DFT results

A C atom (bonded to 3 H and Al; one of 3 alike) of intact adsorbed AlMe3 on (101)-oriented α-cristobalite SiO2 with surface concentrations of 2.4 × 10¹⁴ OSi(CH3)3/cm² and 2.4 × 10¹⁴ OH/cm² (adsorption density 0.61 nm⁻²) was studied in PBEsol ΔSCF on r2SCAN+rVV10 geometries (remark: not checked against measurements; one of several forms of this termination), where its core-level C 1s binding-energy shift (relative to C bonded to 3 H and Al in gaseous AlMe3) equals -1.80 eV.